DFT results

We ran r²SCAN+D4 on CdHg2SeTe2(010) (No. 36) (film thickness 7.8 Å) (remark: doubtful: it includes the strain energy of another functional's geometry) and found that its surface energy is 0.2 J/m². We ran r²SCAN+SOC on Mo3Re2S10 (No. 8) (remark: doubtful: the average over energy may be far from the value at the Fermi level itself, and can even change the other way) and found that its density of states within about 0.4 eV of the Fermi level is 0.326 states/eV per atom. We ran DFT-LDA on a neutral Y-on-Sn antisite (site 2 of 2) in Y8InSn5 (I-4) (28-atom cell) and found that its density of states within about 0.4 eV of the Fermi level is 0.816 states/eV per atom. When a neutral calcium vacancy defect in CaCl3K (No. 63) (supercell size: 30 atoms) is calculated with DFT (r2SCAN) (remark: doubtful: the cell, or its vacuum, may be too small for this result), the mean outward shift of the defect site's first shell of neighbours is 0.351 Å and the largest shift of a host atom is 0.633 Å.